Calculated properties

Crystal  Case  Theory  Remark  0 K thermochemical threshold energy [eV]
Co–I bond cleavage on electron attachment to gas-phase CoI giving I⁻ and neutral Co  -  CCSD(T)//ωB97X-D3(BJ)  not checked against measurements  -0.09
the gas-phase dissociative ionization e⁻ + HfCl3(SMe) → HfCl2(SMe) + Cl⁺ + 2 e⁻  -  B2GP-PLYP-D3(BJ)//ωB97X-D3(BJ)  not checked against measurements  18.25
gas-phase ion-pair formation e⁻ + APTES → CH3CH2OSi(CH2CH2CH2)(OCH2CH3)2⁺ (rearranged) + NH2⁻ + e⁻  parent molecule: (3-aminopropyl)triethoxysilane  PBE0-D3(BJ)//ωB97X-D3(BJ)  not checked against measurements  8.52
gas-phase ion-pair formation e⁻ + InMe(OAc) → InMe⁺ + OAc⁻ + e⁻  -  r2SCAN-D4//ωB97X-D3(BJ)  not checked against measurements  7.19
gas-phase dissociative electron attachment e⁻ + SiMe(SiH3) → Si(SiH3)⁻ + CH3  -  CCSD(T)//ωB97X-D3(BJ)  not checked against measurements  1.27
gas-phase ion-pair formation e⁻ + InMe2F → InMe2⁺ + F⁻ + e⁻  -  ωB97M-V//ωB97X-D3(BJ)  not checked against measurements  7.71
gas-phase dissociative ionization e⁻ + MoCp2F2 → MoCp2F + F⁺ + 2 e⁻  -  PBE0-D3(BJ)//ωB97X-D3(BJ)  not checked against measurements  21.27
the gas-phase dissociative electron attachment e⁻ + MoO(OMe)2 → MoO(OMe)⁻ + OCH3  -  ωB97M-V//ωB97X-D3(BJ)  not checked against measurements; a ground state's spin is unsure  2.83
gas-phase dissociative ionization e⁻ + Rh(hfac)(C2H4)2 → Rh(hfac)(C2H4) + C2H4⁺ + 2 e⁻  hfac: hexafluoroacetylacetonato  B2GP-PLYP-D3(BJ)//ωB97X-D3(BJ)  not checked against measurements  12.29
gas-phase DEA channel RhO(OH) + e⁻ → RhO⁻ + OH  -  ωB97M-V//ωB97X-D3(BJ)  not checked against measurements  1.83
gas-phase dissociative electron attachment e⁻ + ZnCl(OPh) → ZnCl⁻ + OPh  -  B2GP-PLYP-D3(BJ)//ωB97X-D3(BJ)  not checked against measurements; spin-contaminated  0.99
the gas-phase dissociative electron attachment e⁻ + La(OH) → La⁻ + OH  -  B2GP-PLYP-D3(BJ)//ωB97X-D3(BJ)  not checked against measurements; an atom's spin-orbit lowering may be too small  5.11